formula; case; functional; remark; structural relaxation energy of the q = +1 state from the atomic positions of the q = 0 state [eV]; S_HR in charge state +1, from the geometry of charge state 0; 1D effective phonon energy ħΩ, charge +1, +1/0 CCD [meV]; structural relaxation energy of the q = 0 state from the atomic positions of the q = +1 state [eV]; S_HR in charge state 0, from the geometry of charge state +1; 1D effective phonon energy ħΩ, charge 0, +1/0 CCD [meV]
monoclinic hafnium(IV) oxide; pair made of a vacant O site and La at the Hf position (VO–LaHf), O site type: 3 × Hf at mean 2.08 Å, spin polarization 0 μB at q = +1 and 1 μB at q = 0; HISS; such values missed their lab check; 1.31; 42; 27; 1.37; 40; 30